First-principles data

formula & space group & system & functional & remark & result & observed \\
\hline
Cu3TaSe4 & P-43m & - & HSE06, on the structure from B3LYP, of the electrons alone, at long wavelengths & - & HSE06 refractive index 2.305; HSE06-calculated refractive-index anisotropy Δn 0.000 & - \\
tetragonal Sc$_4$Ir$_8$GaAl$_2$Sn & P4/mmm & - & PBEsol & - & compression modulus 210 GPa & - \\
chalcopyrite GaAlAs$_2$ & I$\bar{4}$2d & - & TASK & - & calculated offset of the lowest direct gap above the band gap from the TASK meta-GGA 0.01 eV & - \\
monoclinic Li$_3$Nb$_2$Mo$_2$Ru$_4$GaGe$_3$ & Cm & - & HSE06 & - & calculated band gap 0.00 eV & - \\
tetragonal YCoC(1 1 0) slab & P4$_2$/mmc & - & r2SCAN & - & work function 3.33 eV & - \\
tetragonal Sr$_4$La$_5$C$_{18}$ & P4/mmm & - & r2SCAN & - & spectral width of the transparent region above the lowest plasmon frequency 0.60 eV; hyperbolic window width ΔE 0.00 eV; chroma 46; L* colour parameter 40; CIELAB red–green component 43; yellowness (b*) 16 & - \\
cubic Nb$_3$Ag(3 2 1) slab & Pm$\bar{3}$n & - & r2SCAN+rVV10 & - & surface formation energy 2.52 J/m^2 & - \\
rock-salt tin selenide & - & - & HSE06 & - & formation energy per atom -0.40 eV/atom & SnSe (Pnma): formation enthalpy -94.1 kJ/mol (298 K) \\
monoclinic Sr$_2$LaAlGe$_2$O$_9$ & C2/c & - & r2SCAN & - & average volume per atom 15.7 Å^3/atom & - \\
tetragonal AgZn$_2$AlO$_4$ & I$\bar{4}$2m & - & HSE06 & with a line 82% as strong at 702 cm⁻¹ & strongest IR-active phonon frequency from the HSE06 hybrid functional 464 cm^-1 & - \\
cubic Na$_3$Mo$_4$O$_{12}$ & Im$\bar{3}$ & - & r2SCAN & - & density ρ 4.79 g/cm^3; formation energy with respect to competing phases 9 meV atom⁻¹; cohesive energy of the solid 5.33 eV/atom; N(E$_F$) 0.18 per eV per atom & - \\
Al3SiBC2 & R3m & - & HSEsol & - & formation energy per atom -0.07 eV/atom & - \\
Cs2HgPdF6 & Fm-3m & (311) surface & r2SCAN & perhaps lowered by a distortion & surface formation energy 0.45 J/m^2 & - \\
brownmillerite-type Sr$_2$Fe$_2$O$_5$(4 1 1) slab & Ima2 & - & r2SCAN & may be polar & surface formation energy 1.14 J/m^2 & - \\
Na2CuTiO4 & P-1 & - & HSE06, on the structure from r2SCAN, of the electrons alone, at long wavelengths & - & RI 1.983; optical anisotropy Δn 0.439 & - \\
trigonal MoTe$_3$O$_9$ & P31c & - & r2SCAN & - & ion-clamped dielectric constant (r²SCAN) 5.55 & - \\
monoclinic Cd$_3$InGaAs$_2$Se$_2$S & Cm & - & r2SCAN & - & density ρ 5.35 g/cm^3; cohesive energy of the solid 2.83 eV/atom & - \\
monoclinic Cs$_2$OTe$_2$(1 3 0) slab & Cc & - & r2SCAN+rVV10 & - & surface formation energy 0.22 J/m^2 & - \\
tetragonal K$_4$NaBa & P4mm & - & r2SCAN & - & smallest principal value of the plasma frequency tensor 2.47 eV; max. eigenvalue of the ω$_p$ tensor 2.95 eV; ħω_p,a 2.47 eV; unscreened plasma frequency along b 2.47 eV; plasma frequency ω$_p$ along c 2.95 eV; √⟨v_F²⟩ 4.65 10⁵ m/s & - \\
Gd2Ge2O7 & Fd-3m & - & r2SCAN & - & density ρ 7.58 g/cm^3; formation energy with respect to competing phases 10 meV atom⁻¹; cohesive energy of the solid 6.02 eV/atom & Gd2Ge2O7 (phase not stated): density 6.7 g/cm³ \\
orthorhombic SrCa$_2$Co$_3$N$_3$ & Pmmm & - & HSE06 & - & calculated lowest direct bandgap 0.70 eV & - \\
spinel Cu2GeO4 & I41/amd & - & r2SCAN+U & - & MFP above which phonons contribute half of κ$_L$ at 300 K from the Boltzmann transport equation with r²SCAN+U 69.6 nm; r2SCAN+U BTE 4ph share of heat-carrying phonon scattering at T = 300 K 11.3 %; increase in κ$_L$ for isotopically pure versus natural material at 300 K in r2SCAN+U 1.8 % & - \\
neodymium palladium platinum oxide (Nd2PdPtO5) & P42/m & - & r2SCAN & - & compression modulus 156 GPa & - \\
rhombohedral Zn$_3$BeSi$_2$O$_8$ & R3 & - & r2SCAN & - & average volume per atom 11.4 Å^3/atom & - \\